First-principles data

We ran transition-state theory on r2SCAN+rVV10 (no better than guessing on published processes) on the initial uptake of MoCl5 with no inhibitor on bare molybdenum (110) vs. F-terminated amorphous Al$_2$O$_3$ (7.2 F per nm²) (p$_{precursor}$ = 10 Pa) (remark: this method missed its lab check on sticking probabilities; first steps on ideal surfaces, not a film's selectivity; one patch of a glass that a learned potential made; the limits are for a further step that takes 1 s or no time; the slab has a lower form; this approach missed its lab check on selectivity; uptake on Mo(110) may be too high; uptake on fluorinated Al2O3 may be too low) and found that its lower limit of log10 of the uptake rate on Mo(110) over that on fluorinated Al2O3 (250 °C) is 0.0, its lower limit of log10 of the uptake rate on Mo(110) over that on fluorinated Al2O3 (400 °C) is 0.0, its lower limit of log10 of the uptake rate on Mo(110) over that on fluorinated Al2O3 (550 °C) is 0.0, its upper limit of log10 of the uptake rate on Mo(110) over that on fluorinated Al2O3 (250 °C) is 7.8, its upper limit of log10 of the uptake rate on Mo(110) over that on fluorinated Al2O3 (400 °C) is 10.2 and its upper limit of log10 of the uptake rate on Mo(110) over that on fluorinated Al2O3 (550 °C) is 11.7.